DFT results

## a free-standing (101) film of 6 cation layers cut from anatase (I41/amd) TiO2, 2×1 cell, bare, doped with 1 Zn for Ti and 1 O vacancy per 39 Å² cell, dopants in the outermost cation layer
r²SCAN+rVV10 results
remark: not checked against measurements; the k-mesh can miss a band edge
ionisation energy (face near the dopants): 7.23 eV
ionisation energy (far face): 7.40 eV
electron affinity (face near the dopants): 4.88 eV
electron affinity (far face): 5.05 eV
calculated band gap (counting any surface states): 2.4 eV

## gas-phase C₆H₆ elimination from Cr(C₆H₆)(CO)₂⁻ yielding Cr(CO)₂⁻
ωB97M-V//ωB97X-D3(BJ) results
remark: not checked against measurements; a ground state's spin is unsure; spin-contaminated
dissociation energy at 0 K: 2.03 eV

## the reaction Rh(MeCp)* → Rh(cyclo[C(CH2)CHCHCHCH])* + H* on Rh(100)
non-spin-polarized r²SCAN+rVV10//rev-vdW-DF2 in VASP results
remark: the same calculation in rev-vdW-DF2 missed its lab check; these minima needn't be the lowest
forward barrier from the local minimum just before the transition state: 0.491 eV
reverse barrier from the local minimum just after the transition state: 1.014 eV

## the reaction CH2CHCHC* → CHCHCHC* + H* on Al/Ru-terminated RuAl(110)
optB88-vdW//rev-vdW-DF2 results
remark: the same calculation in rev-vdW-DF2 missed its lab check
activation barrier from the adsorbed reactant: 0.34 eV